Simulation summary

1. SnPb2SiCGe3 in Amm2: PBEsol atomic volume 24.5 A^3/atom
2. monoclinic SnGeS₂Se₂ in C2/m, #12, 2D sheet, 2L: PBEsol+D3(BJ) ionization potential 5.66 eV
3. InGa3Se4 in P1: PBE+D3(BJ) hole effective mass (harmonic mean over directions) 0.254 m₀
4. tetragonal AlLaO₃ in I4/mcm, #140, tin-for-aluminum substitution, sublattice concentration 1/8: r2SCAN (remark: doubtful: it includes the strain energy of another functional's geometry) energy of substitution 7.46 eV
5. cubic AgLi₃ in Fm3̄m, #225, neutral interstitial hydrogen, calculated in a cell of 32 atoms: PBE+D3(BJ) density of electronic states g(E) within roughly 0.4 eV on either side of the Fermi level 0.345 states/eV per atom
6. α-quartz GeO2 in P3121, (0001) surface, 9.4 Å film: LDA CBM depth below vacuum 5.51 eV
7. antifluorite Li₂Se (111) surface, 10.3 Å thick film: PET-MAD-S 1.6 (machine-learned potential) surface energy σ 0.35 J/m^2
8. orthorhombic GaAu (010) surface in Pnma, #62, 3.7 Å thick film: RPBE (remark: doubtful) density of electronic states g(E) within roughly 0.2 eV on either side of the Fermi level 0.347 states/eV per atom
9. trigonal Nb₂MgPb₂SrO₉ in P3̄m1, #164: MACE-MPA-0 (machine-learned potential) E_f -2.47 eV per atom
10. rhombohedral Ag (0001) surface in R3̄m, #166, 21.8 Å thick film: PBE ⟨dNN⟩ 2.913 Å, slab thickness between the outermost nuclei 19.20 Å, smallest interatomic separation 2.913 Å
11. ZnP2O6 in C2/c: PBE smallest interatomic separation 1.493 Å
12. rhombohedral GeBi₂Se₄ in R3m, #160: rev-vdW-DF2 atomic volume 27.3 A^3/atom